DFT results

Formula  Symmetry  Method  Result
La9Ga4  I4/m  r2SCAN  absorptive part of the interband relative permittivity at 3 eV 11; absorptive part of the interband relative permittivity at 5 eV 5.1
TaVMn2  Pmma  r2SCAN  volume per atom 13.5 Å^3/atom
Hf4C2BiSb  P-6m2  r2SCAN  enthalpy of formation -0.75 eV atom⁻¹
CaMgZn10  Pmmm  r2SCAN  Fermi-level DOS projected onto Ca 3d orbitals (per eV per Ca atom) 0.66; Fermi-level DOS projected onto Zn 3d orbitals (per eV per Zn atom) 0.007